r2SCAN+rVV10 run on otherwise hydrogen-covered AlN(0001) surface, reaction N2H4(g) + C2H5* → N2H3* + C2H6(g) (exchange with a surface group; the molecule's H atom bonds to the surface group's C atom, and the rest of the molecule stays on the surface) at a surface Al atom, H on three top atoms in four, a neighbouring Al bears H, 1.00 nm² cell (remark: the surface rearranged as it relaxed) finished: Δμz per cell at the TS relative to the surface before reaction (z along the outward normal) = 0.52 e Å, outward dipole moment change Δμ per cell after the reaction step, relative to the surface before it, excluding any gas-phase product = 0.20 e Å
r2SCAN+rVV10 run on bare Ge(111), with adatoms and rest atoms (2×2), etch step ClF3(g) → ClF (near the surface, with no covalent bond to it) + 2 F (each on 1 Ge) (ClF3 breaking its Cl-F bond), 1.66 nm² cell finished: Δμ⊥ per cell (initial surface → adsorbed products, outward positive) = -0.52 e Å
r2SCAN+rVV10 run on clean GaAs(110) surface, etch step *GaBr + HBr(g) → *GaBr-Br + H (on 1 As), where Br is shared with Ga (HBr splitting its H-Br bond; once the site has reacted with 1 HBr), 1.35 nm² cell finished: Δμ⊥ per cell (initial surface → adsorbed products, outward positive) = 0.03 e Å
r2SCAN+rVV10 run on β-Si3N4(0001) with 6.0 × 10¹⁴ F/cm² and 6.0 × 10¹⁴ NH/cm², etch step (*N)2SiF2 + H2O(g) → (*N)SiF2(OH) + *NH (H2O breaking the Si-N back bond; once the site has reacted with 1 HF; the site also has a dative bond to *NH2), 1.50 nm² cell finished: transition-state shift in the cell's outward dipole moment, referenced to the surface before the step = 0.01 e Å
r2SCAN+rVV10 run on H-terminated Si(110) (one H per surface Si atom), etch step (*Si)(*SiH)2SiH + H2O(g) + H2O(g) → (*SiH)2SiH(OH) + *SiH + H2O(g) (H2O breaking the Si-Si back bond, with a second H2O as the proton's relay), 1.25 nm² cell finished: outward surface dipole change per cell from before to after the step, with any gas-phase product removed = 0.15 e Å
r2SCAN+rVV10 run on wurtzite-phase ZnO(0001) with a bridging OH density of 5.6 nm⁻², etch step *Zn + *OH + HF(g) + H2O(g) → *Zn-F + H2O(g) + H2O(g) (HF turning OH into H2O, with H2O as the proton's relay), 1.08 nm² cell (remark: other bonds change too; the polar slab has an unscreened field; the saddle covers only a later part of the step) finished: transition-state shift in the cell's outward dipole moment, referenced to the surface before the step = -0.50 e Å
r2SCAN+rVV10 run on silylated a-SiO2 (OSiMe3: 2.1 nm⁻², OH: 2.1 nm⁻²), etch step (*O)3Si(OH) + HCl(g) → (*O)3SiCl + H2O(g) (HCl replacing OH), at the Si that starts bonded to O at 1.60, O at 1.61, O at 1.62 and O at 1.65 Å, whose 1.62 Å bond breaks, 1.45 nm² cell (remark: one patch of a glass that a learned potential made; one site of one small amorphous model) finished: outward surface dipole change per cell from before to after the step, with any gas-phase product removed = 0.07 e Å
r2SCAN+rVV10 run on amorphous InGaZnO4 surface with 6.9 OH groups per square nanometer, reaction O-InEt2* + H2O → O-InEt(OH)* + C2H6 (co-reactant's ligand exchange; following O-H* + InEt3 → O-InEt2* + C2H6; the grafted In is bonded to two O of the surface), 1.16 nm² cell (remark: one patch of a glass that a learned potential made; other bonds change too) finished: Δμz per cell at the TS relative to the surface before reaction (z along the outward normal) = 0.37 e Å, energy of the slab's highest occupied state with respect to vacuum after reaction and desorption of any gaseous byproduct = -5.18 eV, lowest unoccupied energy level of the product slab with respect to vacuum, without any gaseous by-product = -3.20 eV, outward dipole moment change Δμ per cell after the reaction step, relative to the surface before it, excluding any gas-phase product = 0.44 e Å